Formula & Symmetry & System & Method & Remark & Surface energy per unit area [J/m2] \\
\hline
AuAl(110) & No. 129 & d_slab = 10.0 Å & vdW-DF-cx & doubtful: it includes the strain energy of another functional's geometry & 0.92 \\
Sr5CaZn6 & Cmmm & (100) surface, 8.0 Å film & r²SCAN+SOC & - & 0.63 \\
Ag₂TeI₄(100) & No. 87 & d_slab = 12.0 Å & DFT (LDA) & doubtful: it includes the strain energy of another functional's geometry & 0.29 \\
Nb5Mo4Al & P4/mmm & (110) surface, 4.6 Å film & DFT-PBEsol & - & 2.59 \\